First-principles data

P substituting for Al at the IrAl(110)/Ta-terminated WC-type TaN(0001) coincidence interface (one solute atom per 1.14 nm², matched at 9:16 surface cells, rotated by 5.9°, TaN strained by -0.4% and -4.2%) was studied in r²SCAN (remark: not checked against measurements; an idealized interface, with no sites tried inside the TaN; the host has moments that may be an artifact; the conductor would break within itself first), where its bulk-to-surface segregation energy (substitutional in IrAl to the TaN fracture face, negative when the surface is preferred) equals -2.63 eV.